## surface reaction PtF6* + Zn* ⟶ PtF5* + ZnF* on the Pt(111) slab
r2SCAN+rVV10//rev-vdW-DF2 results
remark: the same calculation in rev-vdW-DF2 missed its lab check; a lower minimum lies just before the saddle; no saddle was found on the path; the top lies below the separated reactants or products
energy of the highest point on the proposed path relative to the reactants adsorbed separately: -0.28 eV

## amorphous InGaZnO4 surface at a coverage of 6.9 OH per nm², C atom (in C4H12HfN2; bonded to 3 H and N; one of 4 alike) of the adsorbed product of the step O-H* + O-Hf(NMe2)3* → (O)2Hf(NMe2)2* + HNMe2 (earlier: Hf(NMe2)4 binds at O-H and loses NMe2 as HNMe2), coverage 0.86 per nm²
r2SCAN ΔSCF on r2SCAN+rVV10 geometries results
remark: its lab check passed, but had no case like this; one small patch, and a learned potential made the glass; the surface is metastable, as it has a lower form; the product may have lower forms
C 1s binding energy (referenced to the vacuum level of the adsorbate-free surface, calibrated to one measured line): 290.06 eV

## transfer of one CH3CH(CH2)CH3 ligand from adsorbed Al(CH3CH(CH2)CH3)2Cl to the Al/Ru-terminated RuAl(110) surface to leave adsorbed Al(CH3CH(CH2)CH3)Cl
optB88-vdW//rev-vdW-DF2 results
remark: the same calculation in rev-vdW-DF2 missed its lab check
activation energy from the adsorbed reactant: 0.23 eV
transition-state energy referenced to the vapor-phase reactant: -2.37 eV

## the aqueous conversion of [Au(SO4)(OH)(H2O)2] (square planar, singlet, ligand bound by 1 sulfuryl O) to [Au(HSO4)(OH)2(H2O)] (square planar, singlet, ligand bound by 1 sulfuryl O, protonated at sulfuryl O), balanced by liquid water; ligand, in any protonation state: sulfate
LC-ωPBE-D3(BJ)/SMD//B3LYP-D4 with no outer waters results
remark: not checked against measurements
ΔG° at 25 °C: -3.7 kJ/mol

## CH2CHCH(ads) → CH2CCH(ads) + H(ads) on the Rh(100) surface
r2SCAN+rVV10//rev-vdW-DF2 results
remark: not checked against measurements
ΔE of reaction with adsorbates at infinite separation: -0.38 eV

## C (No. 227), nearest-neighbor Be_C–O_C pair, charge -2, atom: O with 2 C at 1.43 Å and 1 Be at 1.59 Å, part of the defect
PBEsol ΔSCF on r2SCAN geometries results
remark: such values missed their lab check; one k-point can split like atoms by about 0.3 eV
O 1s BE shift referenced to the O_i defect with charge 0: -0.80 eV

## (0001)-oriented wurtzite-type Al0.86B0.14N between N-terminated WN(0001) electrodes at zero bias, 8 cation planes thick, ordered alloy with zigzag chains of the rarer cation, NiAs-type WN strained to fit the film, abrupt single-domain model
spin-polarized r2SCAN+rVV10 on geometries relaxed without spin results
remark: the same calculation in r2SCAN+rVV10 missed its lab check; the electrode is strained by up to 5.5%; an electrode reconstructed; includes any change in the interface's bonding
change in electron barrier height on polarisation reversal (pointing away from the electrode minus towards it): -0.56 eV

## monoclinic ZrO2, nearest-neighbor Cl_O–Sc_Zr pair, charge -1, spin 1/2, on the O site with 3 Zr at a mean 2.09 Å, about C1 symmetry, nucleus: Zr with 6 O at 2.11 to 2.28 Å and 1 Cl at 2.44 Å, with the most spin
r2SCAN on HSE06 geometries results
remark: hardly checked against measurements for such a metal; much of the isotropic part may be the PAW potential's error; the isotropic part is numerically unsure by about 3 MHz; the orbital term is left out, and may be large; the isotropic part lacks core polarization; in a test radical the isotropic part was over 25% off the all-electron value
a_iso(⁹¹Zr): 46.8 MHz